First-principles data

Ta2NbN3 (space group Imm2), (010) surface, 13.5 Å film / PW91 / electron work function 4.30 eV
HfTi3 (space group Pmmm, orthorhombic), (110) surface plane, 9.7 Å slab / PBE (remark: doubtful: the cells may differ in a second way, such as a distortion that only some of them made, so their differences needn't come from the stated change) / average nearest-neighbor distance ⟨dNN⟩ 2.762 angstrom / height difference between the highest and lowest nuclei in the film 7.196 angstrom / separation of the closest pair of atoms 2.718 angstrom
Ge3SiO8 (space group P2), neutral O vacancy (site 2 of 4), 24-atom cell / HSE06@PBE / calculated width of the largest electronic gap close to EF 2.434 eV / calculated occupied-unoccupied gap 2.434 eV
NbWMo (space group Fmm2, orthorhombic) / PBEsol / lattice constant a 3.177 angstrom / b-axis length 4.510 angstrom / unit-cell edge length c 13.47 angstrom / ρ 12.83 g/cc / average nearest-neighbor distance ⟨dNN⟩ 2.714 angstrom / separation of the closest pair of atoms 2.692 angstrom
TaSiC2 (space group P3m1, trigonal), N_{C} (site 5 of 6), sublattice concentration 1/18 / PET-OMat-S (machine-learned potential) / substitutional energy -1.89 eV
niobium pentoxide, Vac_{O}^0 (site 1 of 5) in a sheet, supercell size: 28 atoms / PBEsol / electron affinity 6.47 eV
LaPd2Sb2 (space group P4/nmm, tetragonal), Li_{Pd} (4-fold site), 12.5% Li doping / r²SCAN (remark: doubtful: the average over energy may be far from the value at the Fermi level itself, and can even change the other way) / electronic density of states near the Fermi level (within about 0.4 eV) 0.376 states/eV per atom
Ba2CaPbGe4O12 (space group I4/mmm, tetragonal) / r²SCAN (remark: doubtful: it includes the strain energy of another functional's geometry) / ΔH_mix relative to BaCaGe2O6 (P4/mmm) and BaPbGe2O6 (P4/mmm) 2.001 meV/atom
CuAlSnO4 (space group Imma, orthorhombic) / LDA / heat of formation -1.82 eV atom⁻¹
PtAu2Ga3 (space group C2, monoclinic) / PBEsol / volume per atom 17.6 Å^3/atom
AlBNSb (space group R3m, rhombohedral), (11-20) surface plane, 5.1 Å slab / PBEsol / average nearest-neighbor distance ⟨dNN⟩ 1.764 angstrom / height difference between the highest and lowest nuclei in the film 4.241 angstrom / separation of the closest pair of atoms 1.401 angstrom
Ge3C (space group P-6m2) / GFN1-xTB (tight binding) / electronic density of states near the Fermi level (within about 0.4 eV) 0.315 states/eV per atom
Pt3CuAl4 (space group R3, rhombohedral), Sn_{Al} (next to 1 Cu and 6 Pt), 25% Sn doping / PBEsol / electronic density of states near the Fermi level (within about 0.4 eV) 0.288 states/eV per atom
Si3Ge2Sn (space group P3m1, trigonal), (11-20) surface plane, 4.0 Å film with H-terminated surfaces / PBE (remark: doubtful: it includes the strain energy of another functional's geometry) / excess energy per unit surface area vs. the bulk and free H2 molecules 0.198 J/m^2
TiNbO4 (space group I-4m2, tetragonal) / PBEsol / net spin moment 0.10 μ_B/atom
Hf3Ge4Si2 (space group C222, orthorhombic) / PBEsol / volume per atom 16.8 Å^3/atom
LiCo3Fe3Si3Ge (space group R3m, rhombohedral) / PBE / heat of formation -0.34 eV atom⁻¹
Mo2Ga5 (space group P4/mbm, tetragonal), (100) surface plane, 13.7 Å slab / PET-MAD-S 1.6 (machine-learned potential) / surface formation energy 1.65 J/m^2
LaIrP (space group I41md), (110) surface, 5.8 Å film / r²SCAN / electron work function 3.21 eV
InGaAl2O6 (space group R3, rhombohedral), Cd_{Ga}, sublattice concentration 1/4 / LDA / net spin magnetic moment per cell 1 μB / largest on-site spin moment 0.107 μB
TiAl2 (space group Cmcm, orthorhombic), Vac_{Al}^0 (next to 6 Al and 6 Ti), 36-atom simulation cell, Ti-rich chemical potentials / PBEsol / formation enthalpy 1.75 eV
Na5Cl3I2 (space group C2/m, monoclinic), (100) surface plane, 12.3 Å slab / PW91 / surface formation energy 0.27 J/m^2
ScInN2, (110) film, about 9 Å thick ({100} on the underlying cubic axes) / PBEsol (remark: doubtful: the gap is so narrow that the bands may be crossed or inverted) / calculated bandgap energy 0.10 eV
TaSnS2 (space group P63/mmc, hexagonal), (11-20) surface plane, 8.2 Å slab / PBEsol / electronic density of states near the Fermi level (within about 0.2 eV) 0.372 states/eV per atom
alpha-quartz germanium dioxide (space group P3221, trigonal), (0001) surface plane, 9.5 Å slab / HSE06@PBE / calculated bandgap energy 5.41 eV [experiment: bulk GeO2 (hexagonal, quartz type, P3121): band gap 6.6 eV]
Cd3Zn2S3Se2 (space group R3m) / PBEsol / volume per atom 23.7 Å^3/atom
Y2PBrCl2 (space group Pmmm) / r²SCAN (remark: doubtful: it includes the strain energy of another functional's geometry) / ΔH_mix relative to Y2PCl3 (P4/mmm) and Y2PBr3 (P4/mmm) 1.403 meV/atom
Zn3InAlO6 (space group R3m), Ga substituting for Zn (site 1 of 3), 1 in 12 / r²SCAN / lattice constant a 3.255 angstrom / unit-cell edge length c 41.37 angstrom / average bond length at the dopant site (4 nearest neighbors) 1.887 angstrom / per-atom volume change ΔV/V0 0.589 %
Al3PAs2 (space group P3m1) / PBEsol / calculated width of the largest electronic gap close to EF 1.258 eV / calculated occupied-unoccupied gap 1.258 eV
Sc2Ge2S5 (space group P-3m1, trigonal) / LDA / G_Hill 30.66 GPa / modulus of elasticity (Hill average) 77.40 GPa / C11 128.9 GPa / C12 34.77 GPa / C13 25.89 GPa / C33 75.86 GPa
In2Ga2PAs3 (space group Cm, monoclinic) / PBEsol / calculated bandgap energy 0.00 eV
B2 HfRu (space group Pm-3m), (110) surface, 11.4 Å film / PBEsol / surface formation energy 2.58 J/m^2